Task: estimate the DFT (r2SCAN) result for an O atom (bonded to 1 Ga and 2 Zn; 2.49 Å from the defect) at an O vacancy (charge 0; the missing O was bonded to 2 Ga and 1 Zn; nearest metals Ga at 1.7 Å, Ga at 1.8 Å, Zn at 1.9 Å, Zn at 2.9 Å and Zn at 3.6 Å) in InGaZnO<sub>4</sub> (amorphous, low density, 5.24 g/cm³) (remark: such values missed their lab check; a learned potential made the glass; the sign means little, as η is near 1).
Answer: quadrupole coupling C_Q of ¹⁷O -5.45 MHz and field-gradient asymmetry η 0.95